Computed values

The band of the rock of NH2 bonded to Si (3 modes per cell) at the reacting site after the step N-H* + SiMe3(NMe2) → N-SiMe2(NMe2)* + CH4 on β-Si$_{3}$N$_{4}$(0001) with 6.0 NH$_{2}$/nm² and 6.0 NH/nm² (lateral cell size 1.5 nm²) was studied in r2SCAN+rVV10 (remark: not checked against measurements; the product may have lower forms), where its IR intensity per cell from the dynamic dipole normal to the surface equals 18 km/mol.

a Si dangling bond (backed by two Si and one O) with added O near the interface of SiO2 on Si0.75Ge0.25(001) strained to Si (0.8 Å into the Si0.75Ge0.25 from interface 2) was studied in HISS (remark: one site in one model; shallow levels aren't counted; a lower structure may be missing; the passivant also bonds to other atoms), where its stable charge state q at E$_{F}$ = E$_{V}$ (Si$_{0.75}$Ge$_{0.25}$) equals 0.00 e and its q (E$_{F}$ at Si$_{0.75}$Ge$_{0.25}$ CBM) equals -1 e.

Fe on Ga's site next to P on N's site in wurtzite GaN (P63mc) (charge -1, spin 2, about Cs symmetry, nucleus: Ga with 4 N at 1.90 to 1.96 Å, 3.22 Å from the atom with the most spin, mean of 2 alike) was studied in PBEsol on HSE06 geometries, where its ⁶⁹Ga quadrupole coupling constant equals -11.7 MHz and its Voronoi spin population of the atom equals 0.011 electrons.

gaseous RuF2(OH) (name: difluoro(hydroxo)ruthenium) was studied in binary-encounter-Bethe (BEB) theory on G0W0 levels//ωB97X-D3(BJ) (remark: not checked against measurements), where its Maxwellian-averaged ionization rate coefficient at an electron temperature of 2 eV equals 1.2e-16 m³/s, its Maxwellian-averaged ionization rate coefficient at an electron temperature of 3 eV equals 1.2e-15 m³/s, its Maxwellian-averaged ionization rate coefficient at an electron temperature of 5 eV equals 9.4e-15 m³/s and its Maxwellian-averaged ionization rate coefficient at an electron temperature of 10 eV equals 5.5e-14 m³/s.

Within HSE06 on r2SCAN geometries, an In atom (bonded to 6 O at 2.09 to 2.31 Å) in amorphous indium-gallium oxide (2:1 In:Ga) (quenched, defect-free, sample ID 5) (remark: such values missed their lab check, which had only other elements; a learned potential made the glass) is found to have a ¹¹⁵In nuclear quadrupole coupling constant (C_Q) of 164 MHz.

A Zn atom (neighbours O at 1.90, 1.90 and 1.91 Å; nearest metal Zn at 2.74 Å; 2.08 Å from the defect) at an O vacancy (charge +2; the missing O was bonded to 4 Zn; nearest metals Zn at 2.0 Å, Zn at 2.1 Å, Zn at 2.3 Å, Zn at 2.5 Å and Zn at 3.3 Å) in amorphous In-Zn oxide (In:Zn = 1:5) was studied in r2SCAN ΔSCF (remark: not checked against measurements; a learned potential made the glass; includes a lasting rearrangement of the glass; without the cell's charged background, about 0.2 eV higher per unit of positive charge), where its zinc 2p core-level binding energy minus its mean value in the film without defects equals 0.94 eV.

Within r2SCAN-D4//ωB97X-D3(BJ), the metathesis reaction Mo(CH$_{3}$)Cl$_{4}$ + Al(CH$_{3}$)$_{3}$ → Mo(CH$_{3}$)$_{2}$Cl$_{3}$ + Al(CH$_{3}$)$_{2}$Cl in the gas phase (remark: not checked against measurements) is found to have a H(TS) − H(separated reactants) at 298 K, doublet path, step 2 of 2 of -63.3 kJ/mol.

Within r2SCAN+rVV10, the etch step (*Si)GeCl3 → *SiCl + GeCl2(g) (GeCl2 leaving; once the site has reacted with 2 Cl2) on Si0.5Ge0.5(100)-(2×1), with one Cl on each dimer atom (at the Ge that starts bonded to Cl at 2.18, Cl at 2.18, Cl at 2.20, Cl at 2.77 and Si at 2.53 Å, whose 2.18 Å bond breaks, whose 2.53 Å bond breaks, 1.22 nm² cell) (remark: includes the strain of a crowded layer; one random arrangement of the alloy) is found to have a Si-Cl distance at the transition state (a bond that the reaction forms) of 2.43 Å, a scissile Ge–Cl bond length in the transition structure of 2.62 Å and a scissile Ge–Si bond length in the transition structure of 2.54 Å.